Simulation summary

[r²SCAN molecular dynamics] rearranged form of amorphous HfO2 with F, recoil ejection of HfF from the surface, kick along the outward normal to the group HfF as a whole with ligands that it shared with its neighbours, which has 4 Hf-O, 2 Hf-F and 1 F-Hf bonds to the surface and whose Hf lies 3.49 Å below the highest atom, 1.19 nm² cell at 0 K, one trajectory after a recoil of 26.12 eV, the departing fragment being the kicked atoms with any ligands that hung on them, less any that have broken away (remark: a learned potential made the glass): magnetic moment within the departing fragment's atomic spheres at 10.21 fs = 0.00 μ_B, magnetic moment within the departing fragment's atomic spheres at 21.59 fs = 0.00 μ_B, magnetic moment within the departing fragment's atomic spheres at 33.96 fs = 0.00 μ_B, magnetic moment within the departing fragment's atomic spheres at 47.51 fs = 0.00 μ_B, magnetic moment within the departing fragment's atomic spheres at 60.82 fs = 0.00 μ_B, magnetic moment within the departing fragment's atomic spheres at 77.79 fs = 0.00 μ_B
[DFT-PBEsol] α-cristobalite SiO2(101) with 4.9 single silanols per nm², band of the antisymmetric deformation of CH3 bonded to Si (6 modes per cell) at the reacting site before the step O-SiMe3* + [AlMe2(OiPr)]2 → O-Al2Me3(OiPr)2* + SiMe4 (earlier: SiMe3(NMe2) binds at O-H and loses NMe2 as HNMe2), 1.6 nm² cell (remark: not checked against measurements): absolute IR intensity A per cell (E-field perpendicular to the surface) = 11 km/mol